DFT results

* α-cristobalite SiO2(101) surface with 4.9 single silanol groups/nm², reaction O-AlMe2* + MeNH2 → O-AlMe(NHMe)* + CH4 (co-reactant's ligand exchange; following O-H* + AlMe3 → O-AlMe2* + CH4; the grafted Al is bonded to one O and one OH of the surface), 1.63 nm² cell: HSE06-D3(BJ)//r2SCAN+rVV10 calculated HOMO–LUMO gap of the thin slab before reaction (including surface states) 5.93 eV, E_HOMO (slab, vs. vacuum, before reaction) -7.30 eV, pre-reaction slab LUMO (vs. vacuum) -1.37 eV
* monoclinic hafnium oxide, tantalum–yttrium defect pair (Ta_{Hf}–Y_{Hf}), charge -1, spin 1/2, about C1 symmetry, nucleus: Hf with 7 O at 2.01 to 2.28 Å, 3.4 Å from the atom with the most spin: HSE06 hybrid DFT spin density integrated over the atom's Voronoi cell 0.010 electrons, d-orbital spin population in the atom's PAW sphere 0.009 electrons